First-principles data

compound & space group & method & remark & E$_{form}$ [eV atom⁻¹] \\
\hline
NiAuIn$_2$ & #160 & PET-OMat-S (machine-learned potential) & - & 0.07 \\
CaAlSbO & #186 & PBEsol & - & -1.64 \\
InPdAu$_6$ & #139 & TM & - & -0.16 \\
Sc$_2$RuZn$_2$ & #139 & r2SCAN & - & -0.48 \\
Sc$_3$GaO & #221 & PBEsol & - & -1.63 \\
RuCo$_2$Ni$_2$ & #166 & r2SCAN & - & 0.11 \\
ordered InP$_{0.25}$Sb$_{0.75}$ & #156 & HSE06 & - & -0.20 \\
ZrPdIn$_5$ & #123 & mBEEF & doubtful: it includes the strain energy of another functional's geometry & -0.38 \\
Ca2RhAgGa & Imm2 & GAM & - & -0.25 \\
ScAlPAs & P-4m2 & PET-OMAD-S (machine-learned potential) & - & -0.63 \\
AuSbSe$_2$ & #166 & PET-OMat-S (machine-learned potential) & - & -0.10 \\
CaAg2SiS4 & I-42m & PBEsol & - & -0.82 \\
Al$_6$P$_5$As & #25 & PBEsol & - & -0.55 \\
NaInS$_2$ & #166 & WC & doubtful: it includes the strain energy of another functional's geometry & -0.91 \\
WV$_2$TaC$_4$ & #160 & optB88-vdW & doubtful: it includes the strain energy of another functional's geometry & -0.42 \\
K$_2$CrOCl$_5$ & #8 & SCAN & doubtful: it includes the strain energy of another functional's geometry & -1.63 \\
MgZrAuZn & F-43m & r2SCAN+SOC & - & -0.49 \\
MoGaO$_3$ & #11 & r2SCAN+rVV10 & not the ground state & -1.79 \\
Mo$_6$PtGa & #200 & OFR2 & - & -0.15 \\
GeSiO4 & Cmmm & N12 & - & -2.21 \\
HgGa$_4$P$_4$Se & #160 & r2SCAN & - & -0.45 \\
Sc$_4$O & #221 & MACE-MPA-0 (machine-learned potential) & - & -1.17 \\
MoPdGa & #187 & PBEsol & - & -0.12 \\
SrSnS$_2$ & #26 & HSE06 & doubtful: it includes the strain energy of another functional's geometry & -1.37 \\